Cl–Hf pair (neutral atoms, isolated), lowest-energy state found, separate α and β spatial orbitals / scalar-relativistic r2SCAN / expectation value of S² (0.3 Å apart) 0.75 / expectation value of S² (0.35 Å apart) 0.76 / expectation value of S² (0.4 Å apart) 0.75 / expectation value of S² (0.45 Å apart) 0.75 / expectation value of S² (0.5 Å apart) 0.75 / expectation value of S² (0.6 Å apart) 0.75
ordered Hf₀.₅Zr₀.₅O₂ (P1̄, triclinic), interstitial arsenic, chemically ordered alloy / DD-RSH-CAM (remark: a lower state may be missing; an unsure finite-size correction; this method missed its lab check) / transition level above valence band (+5/+3) 2.00 eV / transition level below conduction band (+5/+3) 4.51 eV
amorphous In-Ga-Zn oxide (In:Ga:Zn = 1:2:1), O atom (bonded to 1 In and 2 Ga at 1.84 to 2.27 Å), defect-free, quenched sample 3 / LAK on r2SCAN geometries (remark: such values missed their lab check; a learned potential made the glass) / quadrupole coupling C_Q of ¹⁷O 4.06 MHz
monoclinic O₂Zr (P2₁/c, monoclinic), interstitial hydrogen, minimum-energy configuration at every charge state / HSE06 (remark: not checked against measurements) / lowest principal value of the elastic dipole (positive if it expands the crystal) (charge -1, Fermi level at the valence band top) -2.4 eV / middle principal value of the elastic dipole (positive if it expands the crystal) (charge -1, Fermi level at the valence band top) 2.6 eV / highest principal value of the elastic dipole (positive if it expands the crystal) (charge -1, Fermi level at the valence band top) 8.3 eV